Calculated properties

We ran r2SCAN meta-GGA on InAgCu (Ima2, #46) and found that its mean Bader basin volume (Cu) is 13.7 Å³, its mean Bader basin volume (Ag) is 18.8 Å³ and its mean Bader basin volume (In) is 19.1 Å³.